Computed values

Formula & Space group & Theory & Spectral width of the indefinite-permittivity range [eV] & Mean imaginary dielectric constant ε₂ due to interband transitions at wavelengths of 800 to 2500 nm \\
\hline
CaY4Cu5 & P4/mmm & DFT-r2SCAN & 0.00 & 31 \\